| formula | space group | case | functional | remark | surface energy γ [J m⁻²] |
|---|---|---|---|---|---|
| orthorhombic RuMo2Nb3(010) slab | Cmmm | 20.2 Å film | HISS | doubtful: it includes the strain energy of another functional's geometry | 3.0 |